4H-silicon carbide [P63mc], complex of a boron atom occupying a carbon lattice site and a fluorine interstitial defect (B_{C}–F_{i}), 4H polytype, charge +4, Cs symmetry, atom: the defect's B, with 3 C and 3 Si as neighbours by RPBE at r2SCAN's lattice → single-atom (Einstein) wavenumber (stiffest axis, with all other atoms held, 96-site cell, one k-point) 571 cm-1